First-principles data

DFT-HSE06 gives lithium thulium oxide (space group Pnma) (remark: 4f levels left out) a computed band gap of 6.4 eV.
DFT-HSE06 predicts that Li2AgBiF6 (space group R3) has a computed band gap of 5.3 eV.
DFT-HSE06 gives CeAgNSe (space group P4/nmm) a computed band gap of 1.6 eV.
DFT-HSE06 gives Sr2CeNpP4 (space group P2/m) a computed band gap of 0.9 eV.